- hydroxylated monoclinic HfO2 (001) facet with 7.6 μ-OH groups per nm², Cl atom (in Cl3Hf; bonded to Hf, and to Hf of the surface; accepting an H bond from O) of the adsorbed product of the step O-H* + HfCl4 → O-HfCl3* + HCl, θ = 0.95 nm⁻²: r²SCAN ΔSCF on r²SCAN+rVV10 geometries (remark: not checked against measurements; the product may have lower forms) Cl 2p3/2 core-level shift (CLS) from the line of Cl bound to Hf in gas-phase HfCl4 -1.95 eV, Cl 2p3/2 XPS shift due to initial-state effects, relative to Hf-bound Cl in HfCl4 vapor -0.74 eV, core-hole screening part of the Cl 2p3/2 CLS relative to Cl bonded to Hf in an isolated HfCl4 molecule -1.21 eV
- reaction MoCp2* + O* → Mo(Cp)* + cyclo[CH(O)CHCHCHCH]* on Mo(111): optB88-vdW//rev-vdW-DF2 (remark: this method puts whole depositions too far uphill) ΔrE for separately adsorbed species 0.69 eV
- L12 Pd3Ti in No. 221: PBEsol + Boltzmann transport with electron-phonon scattering (remark: the same calculation in r2SCAN missed its lab check on Hall coefficients for a constant mean free path) weak-field ordinary Hall coefficient at 295 K 16.3 ×10⁻¹⁰ m³/C, phonon-limited Hall mobility μH at 295 K 140 cm2/V·s
- IGZO (InGaZnO4) in No. 10, O-site vacancy next to Ga-site Al, Ga and Zn ordered in rows, charge +2, C1 symmetry, local vibrational mode: the 4th highest of 4, mostly of atoms other than the defect's Al: DFT-r2SCAN (remark: its lab check passed, but had no case like this; the structure may be metastable in r2SCAN; may lie within the host's longitudinal optical band) harmonic vibrational frequency 711 cm^-1
- the aqueous cleavage of the Si-N bond of Si(NH2)2F-NHSiH3 (a cluster model of silicon nitride) by HF, 6 further explicit waters, etchant at 1 mol/L, associative path: r²SCAN-D4/SMD//B3LYP-D4 (remark: this method missed its lab check) ΔGRC relative to isolated reactants (T = 25 °C) 8.1 kJ/mol, G_rel of the 1st TS (forming Si–F bond, 25 °C, zero at separated reactants) 19.7 kJ/mol, Gibbs free energy at 25 °C of adduct intermediate Int1 referenced to the infinitely separated reactants -40.4 kJ/mol, free energy of the second transition state (formation of the Si–O bond) relative to the isolated reactants at 25 °C 6.3 kJ/mol, relative Gibbs energy of the adduct INT2 (25 °C, separated reactants as zero) -12.1 kJ/mol, relative free energy ΔG of the adduct INT3 at 25 °C with the separated reactants as reference -32.8 kJ/mol
- gas-phase dissociative electron attachment e⁻ + Ag(Me-amd) → Ag + Me-amd⁻, Me-amd: N,N'-dimethylacetamidinato: B2GP-PLYP-D3(BJ)//ωB97X-D3(BJ) (remark: not checked against measurements) thermodynamic threshold (T = 0 K) 0.25 eV
- iron (Fe) in No. 229, under (110)[1-11] shear, all other stress components relaxed: DFT-PBEsol (remark: this method missed its lab check; functionals differ widely for this metal) ideal shear strength (first maximum of the true stress) 9.62 GPa, theoretical strength as a fraction of the shear modulus (τth/μ) 0.107
- precursor complex for gas-phase formation of MoO(CH3O)(OH)Br2 by addition of MoO2Br2 and CH3OH, singlet state: PBE0-D3(BJ)//ωB97X-D3(BJ) (remark: not checked against measurements) ΔH_298 with respect to the isolated reactants -40.0 kJ/mol
- H-covered Si(001)-2×1, reaction H* + H* → H2(g) (recombinative desorption; both atoms leave one Si atom) with both atoms from the first of two neighbouring top atoms that aren't dimerised (SiH-H and SiH-H), 2.36 nm² cell: HSE06-D3(BJ)//r²SCAN+rVV10 (remark: r2SCAN+rVV10 missed its lab check on barriers) activation barrier 1.98 eV, Ea,rev (from adsorbed products) 0.14 eV
- a-SiO2 (4.1 OH/nm²), bis(dimethylamino)dimethylsilane adsorbed, lateral cell area: 1.45 nm²: rev-vdW-DF2//r²SCAN+rVV10 (remark: not checked against measurements; one patch of a glass that a learned potential made; the slab has a lower form) adsorption energy of the intact molecule, negative when bound -1.23 eV
- NH2/NH3-terminated AlN(0001) (3:1, one adsorbate on each top Al atom), surface Al atom (bonded to 3 N, and to F of the adsorbate; 2.0 Å below the adsorbate-free surface's top heavy atom) beside reacted F2 (split into HF (with H from the slab, with no bond to the surface) and F (on Al)), θ = 1.00 nm⁻²: r²SCAN on r²SCAN+rVV10 geometries (remark: the slab has an unscreened polarization field; other products may be lower) ground-state Bader charge of Al 2.43 e, final-state partial charge on Al from Bader analysis, including the charge of the core hole 2.78 e
- sphalerite-structure AlN:Y (8.33 at.% of cations), cell and ions relaxed to zero stress, single Al44Y4N48 SQS cell: r²SCAN+rVV10 (remark: not checked against measurements) energy relative to the wurtzite phase 60.9 meV per formula unit
- Br adsorbed on a freestanding MoS2 monolayer, θ = 0.72 nm⁻²: RPBE-D3//r²SCAN+rVV10 (remark: not checked against measurements) E_ads (negative for stable adsorption) -0.72 eV, adsorption energy referenced to half a gas-phase Br2 molecule 0.40 eV
- octafluorocyclobutane adsorbed on bare rutile SnO2(110), coverage 0.78 per nm², intact: RPBE-D3//r²SCAN+rVV10 (remark: not checked against measurements; depends on the slab's thickness) E_ads (negative for stable adsorption) -0.25 eV
- interstitial H in amorphous In-Ga-Zn oxide (In:Ga:Zn = 5:1:3): HISS (remark: a learned potential made the glass; not checked against measurements; in r2SCAN it would probably ionise first at some sites; a larger cell would probably lower r2SCAN's barrier at some sites) standard deviation over sites of the lowest single-hop migration barrier for H moving between metal atoms, charge state -1 0.35 eV
- clean W(110), reaction Mo(NtBu)2(NMe2)2 → Mo(NtBu)(NMe2)2* + NtBu* (Mo(NtBu)2(NMe2)2 = bis(tert-butylimido)bis(dimethylamido)molybdenum) at a full inhibitor layer of trimethoxy(propyl)silane (bound by Si(nPr)(OMe)3 → SiC5H13O2* + CH2O* + ½ H2; 2.0 per nm²), less one molecule per cell,, lateral cell area: 1.48 nm²: rev-vdW-DF2//r²SCAN+rVV10 (remark: not checked against measurements; the reference layer relaxed to a lower form) adsorbed-product state energy with respect to the isolated reactants -0.89 eV
- rock salt ZnO with uncompensated vacancies on 2.08% of the O sites, supercell of Zn48O47, σij = 0 for all components: HSE06 on r²SCAN+rVV10 geometries (remark: not checked against measurements) VBM position with the wurtzite VBM as zero, anion-aligned 1.40 eV, conduction band edge position relative to the wurtzite conduction band edge, aligned at the anions 0.55 eV
- 4H-SiC in P63mc, Co on Si's site, on the hexagonal site of Si, net spin 0 μB at charge +1 and 1 μB at charge 0: DFT-r2SCAN (remark: such values missed their lab check) FWHM at 0 K of the luminescence from electron capture by a centre of charge +1 0.37 eV, full width at half maximum of the emission band at 0 K for hole capture at charge 0 0.35 eV
- gaseous Re(O)H⁻, quartet, anion of: hydridooxorhenium: ωB97X-D3(BJ) Hirshfeld charge on Re -0.35 e, Hirshfeld charge on O -0.47 e, Hirshfeld charge on H -0.18 e, Hirshfeld atomic spin population of rhenium 2.81, Hirshfeld atomic spin population of oxygen 0.15, Hirshfeld atomic spin population of hydrogen 0.04
- gas-phase dissociation Mo(EtCp)(CO) → Mo(EtCp) + CO: B2GP-PLYP-D3(BJ)//ωB97X-D3(BJ) (remark: not checked against measurements; spin-contaminated) bond dissociation energy D_0 2.64 eV
- the aqueous cleavage of the Al-N bond of Al(OH)2(H2O)-NHAl(OH)2(H2O) (a cluster model of AlN) by HF2⁻, 3 further explicit waters, etchant at 1 mol/L, a path on which the metal first binds the new group: LC-ωPBE-D3(BJ)/SMD//B3LYP-D4 (remark: this method missed its lab check; includes the metal's uptake of water; the metal may hold too few waters; forms with a further bridge, which can be much lower, were left out) ΔGRC relative to isolated reactants (T = 25 °C) -0.5 kJ/mol, G_rel of the 1st TS (forming Al–F bond, 25 °C, zero at separated reactants) 32.1 kJ/mol, ΔG for forming the first intermediate, with the bond unbroken and a new non-water ligand on the metal, from the separate reactants at 25 °C -27.5 kJ/mol, free energy of the second transition state (formation of the Al–F bond) relative to the isolated reactants at 25 °C 15.8 kJ/mol, ΔG of the second intermediate vs. separated reactants (bond intact, new ligand other than H2O on the metal, 25 °C) -53.2 kJ/mol, free energy of the third transition state (Al-N bond breaking) with respect to the isolated reactants at 25 °C -7.2 kJ/mol
- O vacancy near the interface of Hf0.5Zr0.5O2/SiO2 on Si(001), 3.7 Å into the amorphous Hf0.5Zr0.5O2 from interface 3, the second interface of SiO2 with Hf0.5Zr0.5O2, at a site bonded to 2 Hf + 1 Zr: DFT-HSE06 (remark: one site in one model) total spin moment in charge state +2 0.00 μ_B, shortest Hf-Hf distance across the vacancy in charge state +2 3.32 Å
- gas-phase reaction BMe2(OiPr) → BMe2 + OiPr: ωB97M-V//PBE0-D3(BJ) (remark: not checked against measurements) bond dissociation enthalpy (BDE) at 298 K 578.1 kJ/mol, Gibbs free energy of reaction at 298 K and 1 bar 522 kJ/mol, Gibbs free energy of reaction at 500 K and 1 bar 482 kJ/mol, Gibbs free energy of reaction at 700 K and 1 bar 442 kJ/mol
- uncovered (111) face of CoSi2 with a terminal silicon–cobalt–silicon trilayer, C atom (in C3H5O; bonded to 2 H and 2 C) of reacted EtCOOH (split into C3H5O (on Co and Si) and OH (on Si)), θ = 0.91 nm⁻²: RPBE ΔSCF on r²SCAN+rVV10 geometries (remark: its lab check passed, but had no case like this; other products may be lower) C 1s BE (vs. EF, one-point calibration to experiment) 284.41 eV